Calculated properties

With r2SCAN+rVV10 with HSE06 band edges, we obtain for R-3c Al2O3(0001) covered by R-3m Ge4As2Te7(0001) a valence band step from the substrate to the film of 2.12 eV.

With r2SCAN+rVV10 with HSE06 band edges, we obtain for F-43m TiNiSn(110) covered by Ama2 Sr2SnS4(100) a valence band step from the substrate to the film of -2.09 eV and a conduction band step from the substrate to the film of 0.896 eV.

With r2SCAN+rVV10 with HSE06 band edges, we obtain for P63mc CdS(10-10) covered by P43212 Cu2S(102) a valence band step from the substrate to the film of 1.29 eV and a conduction band step from the substrate to the film of 0.416 eV. Experimentally, the interface of CdS with Cu2S has a conduction band offset of 0 eV (in size, XPS).

Calculations on C2/m Al2O3(100) covered by I4/mmm Ba2ZnN2(001) with r2SCAN+rVV10 with HSE06 band edges yield a valence band step from the substrate to the film of 3.40 eV and a conduction band step from the substrate to the film of -2.05 eV.

Calculations on F-43m ThNiSn(110) covered by Fm-3m LiBr(110) with r2SCAN+rVV10 with HSE06 band edges yield a valence band step from the substrate to the film of -4.06 eV and a conduction band step from the substrate to the film of 1.84 eV.

Calculations on P-1 In4Sn3O12(001) covered by Cmce KO(111) with r2SCAN+rVV10 with HSE06 band edges yield a valence band step from the substrate to the film of 2.01 eV and a conduction band step from the substrate to the film of 3.46 eV.

With r2SCAN+rVV10 with HSE06 band edges, we obtain for Pmn21 Cu2MgSiSe4(010) covered by I4/mmm Dy2O2Te(101) (remark: 4f levels left out) a valence band step from the substrate to the film of 1.14 eV and a conduction band step from the substrate to the film of 0.693 eV.

Calculations on P-3m1 La2O3(01-11) on Fm-3m LaN(100) with r2SCAN+rVV10 with HSE06 band edges yield a valence band step from the substrate to the film of -2.65 eV and a conduction band step from the substrate to the film of 1.98 eV.

Calculations on Fm-3m KF(100) on Pm-3m SrTiO3(100) with r2SCAN+rVV10 with HSE06 band edges yield a valence band step from the substrate to the film of -2.93 eV and a conduction band step from the substrate to the film of 2.14 eV.

With r2SCAN+rVV10 with HSE06 band edges, we obtain for C2/c YNbO4(010) covered by Pbca HfO2(010) a valence band step from the substrate to the film of 0.409 eV and a conduction band step from the substrate to the film of 1.23 eV.

Calculations on I4/m Ga2Te5(100) on Fm-3m CeO2(111) with r2SCAN+rVV10 with HSE06 band edges yield a valence band step from the substrate to the film of 1.09 eV and a conduction band step from the substrate to the film of -0.892 eV.

With r2SCAN+rVV10 with HSE06 band edges, we obtain for P21/c TaON(111) covered by P4/nmm SrHCl(101) a valence band step from the substrate to the film of 0.0915 eV and a conduction band step from the substrate to the film of 2.06 eV.